Computed values

ScHfPd4 (C2/m); r²SCAN; reflectance (λ = 450 nm) 36 %; reflectance (λ = 550 nm) 38 %; reflectance (λ = 633 nm) 40 %; reflectance (λ = 650 nm) 41 %
Hg2CdTeSe2 (Cmc21, No. 36); r2SCAN+rVV10; 5p orbital population per Te atom (occupied states) 5.0; mean energy of the filled tellurium 5p states measured from the Fermi level -2.09 eV; 4p orbital population per Se atom (occupied states) 5.0; mean energy of the filled selenium 4p states measured from the Fermi level -2.51 eV
Sr2P7Cl (C2/c, No. 15); HSE; calculated smallest valence-to-conduction band separation at the same k-point 2.66 eV; calculated E_g (with SOC) 2.66 eV
ScTi2Zn3 (P4/mmm, No. 123); r²SCAN; average Bader volume per Sc atom 12.0 Å³; average Bader volume per Ti atom 12.4 Å³; average Bader volume per Zn atom 20.5 Å³